Simulation summary

crystal & symmetry & case & functional & remark & radial distance R of the 3 nearest C atoms from Bi [angstrom] & Bi–C stretching force constant for the 3 nearest C neighbors [eV/Å²] & Bi–C distance (4th nearest C atom) [angstrom] & Bi–C stretching force constant for the 4th nearest C atom [eV/Å²] \\
\hline
4H-CSi & P63mc & Bi replacing Si (BiSi), polytype 4H, h site of the Si sublattice, defect charge +1 & DFT-PBEsol & from a small supercell, whose images affect the defect strongly & 2.14 & 13.4 & 2.15 & 12.4 \\